With LAK, we obtain for cubic Ga4As3N (P-43m, cubic) (remark: doubtful: it includes the strain energy of another functional's geometry) a mixing energy relative to GaAs and GaN in the F-43m structure of 230.0 meV/atom.